crystal	space group	case	functional	remark	result
monoclinic CdSbI	P21/m, No. 11	-	TASK	-	hole mass (harmonic mean over directions) 0.252 m_e
orthorhombic AgTaSe2S	Cmc21, No. 36	-	DFT (r2SCAN)	doubtful: the gap is so narrow that the bands may be inverted	hole mass (harmonic mean over directions) 0.396 m_e
BiSbV2O8	I-4	-	DFT (r2SCAN)	-	hole mass (harmonic mean over directions) 1.231 m_e
triclinic C3NH5Br	P-1, No. 2	free-standing 2D crystal, 1-layer-thick film	HSE06+D3	doubtful	hole mass (harmonic mean over directions) 2.985 m_e
rhombohedral ordered Sn0.25Ge0.75Se0.75Te0.25	R3m, No. 160	-	BEEF-vdW	-	hole mass (harmonic mean over directions) 0.374 m_e
orthorhombic Cs2CdPb	Cmcm, No. 63	-	DFT (PBEsol)	doubtful: the gap is so narrow that the bands may be inverted	hole mass (harmonic mean over directions) 0.444 m_e
K2MgH3F	Immm	-	DFT (PBEsol)	-	hole mass (harmonic mean over directions) 1.624 m_e; shear modulus (Hill average) 19.73 GPa; Young's modulus (Hill average) 48.02 GPa; Poisson's ratio (Hill average) 0.217; longitudinal speed of sound in a polycrystal 5.326 km/s
tetragonal Al2SiS	I-42d, No. 122	-	DFT-LDA	-	hole mass (harmonic mean over directions) 0.587 m_e